According to DFT (LDA), O replacing F in rhodium trifluoride (RhF₃) (R3̄c, rhombohedral) (x_O = 16.7%) has a total magnetic moment per cell of 0.982 μ_B and a maximum spin magnetic moment on a single atom of 0.267 μ_B. At the PBE+U level, AlO₄ScZn (R3m, rhombohedral) shows an orientationally averaged effective hole mass (harmonic average) of 2.392 m_0. At the DFT-PBEsol level, a freestanding sheet of ordered In₀.₅Al₀.₅S shows a theoretical energy gap of 1.90 eV. At the HSE06@PBE level, the (010) CaLiN surface (Pnma, orthorhombic) (film thickness 7.3 Å) shows a theoretical energy gap of 1.66 eV. According to PBE+D3(BJ), the (112̄0) Mg₂STe₂Zn surface (P3m1, trigonal) (film thickness 4.3 Å) has an E_vac − E_VBM of 5.73 eV. At the SCAN level, 2H-silicon carbide (remark: doubtful: it includes the strain energy of another functional's geometry) shows a ΔE_f of -0.34 eV/atom. Measurements on SiC (3C, F-43m) find a formation enthalpy of -62.7 kJ/mol (298 K). According to SevenNet-l3i5 (machine-learned potential), the (101) As₂BaCr₂ surface (I4/mmm, tetragonal) (film thickness 7.6 Å) (remark: not the ground state) has an E_surf of 0.73 J m⁻². According to MACE-MPA-0 (machine-learned potential), Cu₃InO₂ (R3̄m, rhombohedral) has a C11 of 59.48 GPa, a C12 of 50.18 GPa, a C13 of 29.76 GPa, a C33 of 43.31 GPa and a C44 of -4.94 GPa. According to r²SCAN+D3(BJ)-ATM, the (112̄0) Ge₄SiSn surface (P3m1, trigonal) (H-passivated thin film, t = 6.2 Å) has a surface formation energy with respect to the bulk and H₂ molecules of 0.326 J m⁻². According to AM05, Bi substituting for Si in HgZnSiSe4 (I-4) (1 in 5) has a total magnetic moment per cell of 1 μ_B and a maximum spin magnetic moment on a single atom of 0.123 μ_B. According to DFT-PBEsol, Ge₆NbTa₂ (C222, orthorhombic) (remark: doubtful: it includes the strain energy of another functional's geometry) has a ΔE_f of -0.37 eV/atom. At the DFT-r2SCAN level, C replacing N (next to 3 Nb and 3 Ta) in N₃Nb₂Ta (P6̄m2, hexagonal) (x_C = 16.7%) shows an electronic DOS in a window of about ±0.4 eV centered on the Fermi energy of 0.247 states/eV per atom. According to rev-vdW-DF2, hexagonal sodium antimonide (remark: doubtful: it includes the strain energy of another functional's geometry) has a ΔE_f of -0.45 eV/atom. When Na3Sb (P63/mmc) is measured, the formation enthalpy is -227 kJ/mol, or -0.588 eV/atom (hexagonal, 298 K). According to DFT-r2SCAN, the (110) surface of xenotime YPO4 (I41/amd) (9.7 Å film) has an E_surf of 1.06 J m⁻². According to PW91, a (010)-oriented surface of zuktamrurite (iron diphosphide) (film thickness 14.1 Å) (remark: doubtful: it includes the strain energy of another functional's geometry) has an E_surf of 1.69 J m⁻². According to SevenNet-l3i5 (machine-learned potential), hieratite (potassium silicofluoride) has a highest Γ-point phonon frequency of the simulation cell of 704.8 cm-1.